DFT results

formula  space group  system  functional  result
Ag2PdO3  C2/m  -  AMSET without the carriers' screening of phonons (r²SCAN's bands fitted to HSE06's, with spin-orbit coupling)  AMSET-calculated electron mobility μe at 900 K 17 cm²/(V s); peak n-type thermoelectric power factor S²σ at 900 K from AMSET 26.1 μW/(cm K²); Seebeck coefficient calculated with AMSET at 900 K and an electron concentration of 10¹⁹ cm⁻³ -487 uV/K; zT_max (n-type, 900 K, assumed κ_lat) 1.36; second-best-axis μn at 900 K computed with AMSET 14 cm²/(V s); polar optical phonon scattering rate of electrons in the pure crystal at 900 K 98.7 per ps
ordered Mg0.125Cd0.875Te2  P-1  temperature: 900, bands: hse06, carriers: electrons, doping: 19  AMSET without the carriers' screening of phonons (r²SCAN's bands fitted to HSE06's, with spin-orbit coupling)  AMSET-calculated electron mobility μe at 900 K 12 cm²/(V s); second-best-axis μn at 900 K computed with AMSET 12 cm²/(V s); POP share of the total electron scattering rate at 900 K (pure crystal) 94 %; polar optical phonon scattering rate of electrons in the pure crystal at 900 K 204.4 per ps; electron mobility at n = 10¹⁹ cm⁻³ and 900 K (AMSET) 11 cm²/(V s); n-type electrical conductivity from AMSET at a carrier density of 10¹⁹ cm⁻³ and T = 900 K 17 S/cm
LaCuZnP2  P3m1  temperature: 900, bands: hse06, carriers: electrons, doping: 19  AMSET without the carriers' screening of phonons (r²SCAN's bands fitted to HSE06's, with spin-orbit coupling)  AMSET-calculated electron mobility μe at 900 K 43 cm²/(V s); second-best-axis μn at 900 K computed with AMSET 39 cm²/(V s); POP share of the total electron scattering rate at 900 K (pure crystal) 85 %; polar optical phonon scattering rate of electrons in the pure crystal at 900 K 86.8 per ps; electron mobility at n = 10¹⁹ cm⁻³ and 900 K (AMSET) 41 cm²/(V s); n-type electrical conductivity from AMSET at a carrier density of 10¹⁹ cm⁻³ and T = 900 K 84 S/cm
La2GeI2  R-3m  temperature: 900, bands: hse06, carriers: electrons, doping: 19  AMSET without the carriers' screening of phonons (r²SCAN's bands fitted to HSE06's, with spin-orbit coupling)  AMSET-calculated electron mobility μe at 900 K 11 cm²/(V s); second-best-axis μn at 900 K computed with AMSET 17 cm²/(V s); POP share of the total electron scattering rate at 900 K (pure crystal) 94 %; polar optical phonon scattering rate of electrons in the pure crystal at 900 K 305.0 per ps; electron mobility at n = 10¹⁹ cm⁻³ and 900 K (AMSET) 11 cm²/(V s); n-type electrical conductivity from AMSET at a carrier density of 10¹⁹ cm⁻³ and T = 900 K 25 S/cm
NaMoO2  P-1  temperature: 900, bands: hse06, carriers: electrons, doping: 19  AMSET without the carriers' screening of phonons (r²SCAN's bands fitted to HSE06's, with spin-orbit coupling)  AMSET-calculated electron mobility μe at 900 K 2 cm²/(V s); second-best-axis μn at 900 K computed with AMSET 1 cm²/(V s); POP share of the total electron scattering rate at 900 K (pure crystal) 93 %; polar optical phonon scattering rate of electrons in the pure crystal at 900 K 360.3 per ps; electron mobility at n = 10¹⁹ cm⁻³ and 900 K (AMSET) 2 cm²/(V s); n-type electrical conductivity from AMSET at a carrier density of 10¹⁹ cm⁻³ and T = 900 K 3 S/cm
AgMg2InSe4  Cm  -  AMSET without the carriers' screening of phonons (r²SCAN's bands fitted to HSE06's, with spin-orbit coupling)  AMSET-calculated electron mobility μe at 900 K 48 cm²/(V s); peak n-type thermoelectric power factor S²σ at 900 K from AMSET 4.0 μW/(cm K²); Seebeck coefficient calculated with AMSET at 900 K and an electron concentration of 10¹⁹ cm⁻³ -227 uV/K; zT_max (n-type, 900 K, assumed κ_lat) 0.29; second-best-axis μn at 900 K computed with AMSET 48 cm²/(V s); polar optical phonon scattering rate of electrons in the pure crystal at 900 K 171.9 per ps
ordered Sn0.25Ge0.75Se  R3m  temperature: 900, bands: hse06, carriers: electrons, doping: 19  AMSET without the carriers' screening of phonons (r²SCAN's bands fitted to HSE06's, with spin-orbit coupling)  AMSET-calculated electron mobility μe at 900 K 69 cm²/(V s); second-best-axis μn at 900 K computed with AMSET 63 cm²/(V s); POP share of the total electron scattering rate at 900 K (pure crystal) 77 %; polar optical phonon scattering rate of electrons in the pure crystal at 900 K 76.7 per ps; electron mobility at n = 10¹⁹ cm⁻³ and 900 K (AMSET) 68 cm²/(V s); n-type electrical conductivity from AMSET at a carrier density of 10¹⁹ cm⁻³ and T = 900 K 156 S/cm
rocksalt SrTe  Fm-3m  -  AMSET without the carriers' screening of phonons (r²SCAN's bands fitted to HSE06's, with spin-orbit coupling)  AMSET-calculated electron mobility μe at 900 K 12 cm²/(V s); peak n-type thermoelectric power factor S²σ at 900 K from AMSET 13.3 μW/(cm K²); Seebeck coefficient calculated with AMSET at 900 K and an electron concentration of 10¹⁹ cm⁻³ -430 uV/K; zT_max (n-type, 900 K, assumed κ_lat) 0.71; second-best-axis μn at 900 K computed with AMSET 12 cm²/(V s); polar optical phonon scattering rate of electrons in the pure crystal at 900 K 374.3 per ps